First-principles data

Task: estimate the PET-MAD-S 1.6 (machine-learned potential) result for monoclinic InNaAg2I4 [P2/m, monoclinic].
Answer: B0 23 GPa

Task: estimate the HSE06 result for Mo3TaSe6Te2 [P2/m].
Answer: theoretical Eg 0.00 eV

Task: estimate the SevenNet-l3i5+D3(BJ) (machine-learned potential) result for trigonal Al3B3As4Sb2 [P3m1, trigonal] (biaxially strained by -1.5% in the (0001) plane) (remark: without LO-TO splitting).
Answer: maximum zone-center phonon frequency (no LO-TO splitting) 718 1/cm

Q: What does r2SCAN give for cubic RbCs2PF6 [Fm-3m, cubic]?
A: The theoretical minimum vertical band gap is 4.336 eV.

Q: What does LDA give for monoclinic Zr2NaKO6 [Cm, monoclinic]?
A: The theoretical Eg is 3.26 eV.

Task: estimate the PBEsol result for hexagonal Hg3Pt2Sr [P6/mmm, hexagonal].
Answer: average volume per atom 22.0 Å3/atom

Task: estimate the MACE-MPA-0+D3(BJ) (machine-learned potential) result for Lu2BiPO6 [R3m].
Answer: E_form -2.72 eV atom⁻¹

Task: estimate the PBEsol result for tetragonal TaCo2Si2 [I4/mmm, tetragonal].
Answer: second-order elastic constant C33 399.5 GPa, second-order elastic constant C44 109.0 GPa, polycrystalline Poisson's ratio ν (Hill average) 0.284, aggregate compressional wave velocity VP 6.398 km s⁻¹, polycrystalline shear wave velocity 3.513 km s⁻¹ and Debye characteristic temperature from elastic data 503.9 K